formula; space group; system; method; remark; specific surface energy [J m-2]
Zr3Al(111) slab; Pm-3m; film thickness 10.1 Å; EAM (force field); -; 1.19
MgCd2SeTe2(11-20) slab; P3m1; film thickness 6.8 Å; WC; doubtful: it includes the strain energy of another functional's geometry; 0.36